DFT results

## InS (space group I4/mcm, No. 140)
PET-OMAD-S (machine-learned potential) results
min. optical phonon freq. at Γ (imag. as negative): -45.39 cm^-1